Computed values

SevenNet-l3i5 (machine-learned potential) run on Mg2LaAs2 (space group P-3m1) finished: elastic constant C44 = 35.62 GPa, νH = 0.288, polycrystalline longitudinal sound velocity = 4.599 km/s, transverse elastic wave velocity in the polycrystal = 2.511 km/s, Debye temperature (elastic) = 286.1 K
SevenNet-l3i5 (machine-learned potential) run on Au2Ni3Y (space group P6/mmm, #191) finished: elastic constant C44 = 39.95 GPa, νH = 0.333, polycrystalline longitudinal sound velocity = 4.203 km/s, transverse elastic wave velocity in the polycrystal = 2.103 km/s, Debye temperature (elastic) = 275.8 K
PET-OMAD-S (machine-learned potential) run on AsHfNb (space group P4/nmm, #129) (remark: doubtful: the cell is unstable against strain in DFT) finished: elastic constant C44 = 53.19 GPa, νH = 0.384
PET-OMat-S (machine-learned potential) run on CoHf3Ru2 (space group P4/mmm, #123) finished: elastic constant C44 = 69.00 GPa, νH = 0.302, polycrystalline longitudinal sound velocity = 4.624 km/s, transverse elastic wave velocity in the polycrystal = 2.460 km/s, Debye temperature (elastic) = 320.6 K
EAM (force field) run on AgAuCu2 (space group P4/mmm, #123) finished: elastic constant C44 = 61.76 GPa, νH = 0.396, polycrystalline longitudinal sound velocity = 3.644 km/s, transverse elastic wave velocity in the polycrystal = 1.512 km/s, Debye temperature (elastic) = 208.4 K
EAM (force field) run on Mo8W (space group I4/mmm, #139) finished: elastic constant C44 = 117.6 GPa, νH = 0.300, polycrystalline longitudinal sound velocity = 6.296 km/s, transverse elastic wave velocity in the polycrystal = 3.367 km/s, Debye temperature (elastic) = 447.3 K
PET-OMAD-S (machine-learned potential) run on BaMgSi3 (space group I-4m2, #119) (remark: doubtful: it relaxed to a cell whose proportions differ from the given one's by over 8%) finished: elastic constant C44 = 14.73 GPa, νH = 0.336, polycrystalline longitudinal sound velocity = 4.589 km/s, transverse elastic wave velocity in the polycrystal = 2.282 km/s, Debye temperature (elastic) = 273.6 K
PET-MAD-S 1.6+D3(BJ) (machine-learned potential) run on Al4InN5 (space group R-3m, #166) finished: elastic constant C44 = 152.7 GPa, νH = 0.221, polycrystalline longitudinal sound velocity = 9.434 km/s, transverse elastic wave velocity in the polycrystal = 5.649 km/s, Debye temperature (elastic) = 894.1 K
SevenNet-0 (machine-learned potential) run on Co2FeNPt (space group P4/mmm, #123) finished: elastic constant C44 = 52.44 GPa, νH = 0.331, polycrystalline longitudinal sound velocity = 4.909 km/s, transverse elastic wave velocity in the polycrystal = 2.467 km/s, Debye temperature (elastic) = 373.5 K
PET-OMat-S (machine-learned potential) run on GeS2Sr (space group R-3m, #166) finished: elastic constant C44 = 46.25 GPa, νH = 0.244, polycrystalline longitudinal sound velocity = 5.095 km/s, transverse elastic wave velocity in the polycrystal = 2.964 km/s, Debye temperature (elastic) = 338.3 K
PET-MAD-S 1.6+D3(BJ) (machine-learned potential) run on Al2AsBP2 (space group P3m1, #156) finished: elastic constant C44 = 53.17 GPa, νH = 0.241, Vickers hardness predicted by an empirical model = 8.697 GPa, polycrystalline longitudinal sound velocity = 7.406 km/s, transverse elastic wave velocity in the polycrystal = 4.324 km/s, Debye temperature (elastic) = 543.6 K
PET-OMat-S (machine-learned potential) run on Al7MgSr2 (space group P-4m2, #115) finished: elastic constant C44 = 26.42 GPa, νH = 0.256, polycrystalline longitudinal sound velocity = 5.596 km/s, transverse elastic wave velocity in the polycrystal = 3.206 km/s, Debye temperature (elastic) = 372.8 K